Calculated properties

- hcp gold in P63/mmc, (0001) surface, d_slab = 12.2 Å: PBE (remark: doubtful: it includes the strain energy of another functional's geometry) surface energy 0.62 J/m² [observed: Au (Fm-3m): mean surface energy = 1.39 J/m² (at the melting point)]
- Ta4N5 in I4/m, (001) surface, d_slab = 8.5 Å: PBE (remark: doubtful: it includes the strain energy of another functional's geometry) surface energy 1.55 J/m²
- W2MoSi6 in C222, (001) surface, 19.8 Å film: PBEsol surface energy 2.25 J/m²
- Ga2AlAs3 in Imm2, (010) surface, d_slab = 6.0 Å: PBE+rVV10L (remark: doubtful: it includes the strain energy of another functional's geometry) surface energy 0.74 J/m²
- Fe3Co2Ni in P4/mmm, (110) surface, d_slab = 8.0 Å: EAM (force field) surface energy 1.69 J/m²
- diplatinum silicide in Pnma, (010) surface, d_slab = 5.5 Å: WC surface energy 1.95 J/m²
- wurtzite magnesium telluride in P63mc, (10-10) surface, d_slab = 4.0 Å: LDA (remark: doubtful: it includes the strain energy of another functional's geometry) surface energy 0.34 J/m²
- Mg3SSeTe in Imm2, (100) surface, 4.3 Å film: r2SCAN (remark: doubtful: it includes the strain energy of another functional's geometry) surface energy 0.42 J/m²
- RuNiGe4 in R-3m, (11-20) surface, d_slab = 8.1 Å: r2SCAN (remark: doubtful: it includes the strain energy of another functional's geometry) surface energy 1.03 J/m²
- rock-salt silver(I) chloride in Fm-3m, (001) surface, d_slab = 21.8 Å: PW91 surface energy 0.19 J/m²
- PdNi in C2/m, (100) surface, d_slab = 8.5 Å: LDA (remark: doubtful: it includes the strain energy of another functional's geometry) surface energy 2.27 J/m²
- Si2CGe in Pmn21, (100) surface, 3.4 Å film: PBEsol (remark: doubtful: it includes the strain energy of another functional's geometry) surface energy 1.05 J/m²
- Ni2CuZn3 in P4/mmm, (110) surface, d_slab = 7.6 Å: PBEsol surface energy 1.73 J/m²
- In2AlPAs2 in P3m1, (11-20) surface, 6.3 Å film: revPBE (remark: doubtful: it includes the strain energy of another functional's geometry) surface energy 0.49 J/m²
- InGa2As3 in P3m1, (11-20) surface, d_slab = 6.2 Å: PET-OMat-S (machine-learned potential) surface energy 0.51 J/m²
- MoGeSi in Cmmm, (010) surface, d_slab = 4.0 Å: PBE surface energy 1.74 J/m²